First-principles data

[LAK] Al7N2As5 (Cm), Si substituting for As (site 3 of 3), 1 in 10 (remark: doubtful): net spin magnetic moment per cell = 0.234 Bohr magnetons, maximum spin magnetic moment on a single atom = 0.032 Bohr magnetons